Computed values

free-standing SnO2(100) thin film (rutile, P42/mnm, 6 cation layers), 2×1 in-plane cell, uptake of 3 HF per face per 30 Å²; r2SCAN+rVV10 (remark: not checked against measurements); mean effective coordination number CN_eff for cation plane 1 from the top surface and its counterpart from the bottom surface 5.9; mean effective coordination number CN_eff for cation plane 2 from the top surface and its counterpart from the bottom surface 6.0; mean effective coordination number CN_eff for cation plane 3 from the top surface and its counterpart from the bottom surface 6.0
diamond-cubic Ge, substitutional As impurity adjacent to a monovacancy, total magnetic moment 1 μB for q = -2 and 0 μB for q = -3; HSE06 (remark: less sure for a partly filled level; such values missed their lab check); PL FWHM (0 K, electron capture, initial charge -2) 0.07 eV; emission linewidth at 0 K for hole capture by the -3 charge state 0.05 eV
aqueous-phase scission of the gallium–oxygen bond in GaF2(H2O)-OGa(OH)2(H2O) (a molecular model for Ga2O3) by the F⁻ ion, 1 M etchant, 3 more waters treated explicitly, bond from the metal to the incoming group forms first; ωB97M-V/SMD//B3LYP-D4 (remark: this method missed its lab check; includes the metal's uptake of water; the metal may hold too few waters; forms with a further bridge, which can be much lower, were left out); G_rel of the reactant complex (RC) at 25 °C, with the infinitely separated reactants set to zero -24.6 kJ/mol; ΔG of the intermediate vs. separated reactants (bond intact, new ligand other than H2O on the metal, 25 °C) -41.2 kJ/mol; Gibbs free energy of the product complex relative to the separated reactants at 25 °C -30.2 kJ/mol
4H-SiC (P63mc), P on C's site next to interstitial C, on the quasi-cubic site of C, net spin 0 μB at charge +3 and 1 μB at charge +2, in a metastable form at charge +3; DD-r2SCAN + one-dimensional multiphonon theory with HSE06 coupling (remark: it has rearranged away from the named sites; the pair isn't bound at some charges; the carrier changes its orbital on the way; one vibration describes it poorly; the repulsion is overstated; such values missed their lab check badly, and real capture can be far faster); hole capture cross-section σp at room temperature via direct multiphonon emission, defect charge q = +2 before capture 3e-20 cm²
the reaction CH3CH2CH3* → CH3CH2CH2* + H* on Rh(100); RPBE//rev-vdW-DF2; TS energy vs. gas-phase reactant 0.99 eV
adsorbate-free Ir(111), band of the antisymmetric deformation of CH3 bonded to Si (mixed with the antisymmetric deformation of CH3 bonded to N; umbrella of CH3 bonded to N; 5 modes per cell) at the reacting site after the step SiMe3* → SiMe2* + Me* (earlier: SiMe3(NMe2) dissociates at its bond to NMe2), in-plane cell area of 1.0 nm²; r2SCAN+rVV10 (remark: such values missed their lab check in r2SCAN+rVV10; the product may have lower forms); ω_harm (lowest mode of the band) 1402 cm-1; max. harmonic freq. in the band 1428 cm-1
self-trapped holes (a peroxide at charge +2) in amorphous InGaZnO4 (cooled at 3 K/ps), on atoms within a few Å of an O site at the top of the valence band, originally bonded to Ga at 1.86 Å, Zn at 2.01 Å, Ga at 2.08 Å, Zn at 2.16 Å; r2SCAN (remark: a learned potential made the glass; not checked against measurements, and a related check on crystals missed; a single hole may be bound too weakly; one site in one model; includes a lasting rearrangement of the glass); (2+/+) defect level below the bottom of the conduction band 1.24 eV; (2+/+) defect level above the top of the valence band 0.21 eV
clean m-HfO2(001), F atom (bonded to Mo; F-Mo 1.84 Å) of intact adsorbed MoF6, at a coverage of 0.95/nm²; r2SCAN+rVV10 (remark: the surface is metastable, as it has a lower form; partly dissociated, with a bond stretched by over 18%; at best metastable, as a reacted form is lower; a bond of the surface opens); z − z(top heavy atom of the adsorbate-free surface) 2.8 Å
gaseous MgCp2; ωB97X-D3(BJ); μ 0.00 D
hafnon (HfSiO4), B substituting for Si adjacent to P substituting for Si, charge +1, spin 1/2, about Cs symmetry, nucleus: O with 1 B at 1.46 Å and 2 Hf at 2.15 to 2.20 Å, 2.5 Å from the atom with the most spin, mean of 2 alike; r2SCAN on HSE06 geometries (remark: in a test radical the isotropic part was over 25% off the all-electron value); ¹⁷O A_iso -7.55 MHz; anisotropic ¹⁷O hyperfine coupling constant b (A∥ = a + 2b) -11.8 MHz
CoH(PF3)4* dissociation into CoH(PF3)3* and PF3* on the Co/Si-terminated CoSi2(110) surface; rev-vdW-DF2 (remark: this method missed its lab check); reaction barrier measured from the adsorbed reactant 1.46 eV; TS energy vs. gas-phase reactant 0.91 eV
CuAl2 (I4/mcm), Mn on Cu's site, θ phase structure, 96-site supercell; r2SCAN; net Bader charge of manganese -1.84 e; shortest manganese-copper distance 2.42 Å; displacement of Mn from the ideal lattice site 0.00 Å; number of nearest neighbors of the Mn atom 10; V_rel 2.9 Å^3; lowest principal component of the defect's elastic dipole 1.9 eV